- BiLiO6Sc2 (R3), under 8 GPa: r²SCAN ε_s 14
- Ga3AlPSb3 (Amm2): HISS mean atomic volume 26 Å³ per atom
- BNZr3 (R-3): HSE06 DOS near E_F (about ±0.2 eV) 0.497 states/eV per atom
- S2SeTe2Zn5 (R3m), uniaxial [1-100] strain of +1%: MACE-MPA-0+D3(BJ) (machine-learned potential) lowest optical-branch frequency at the BZ center (negative for an imaginary mode) 26.61 cm⁻¹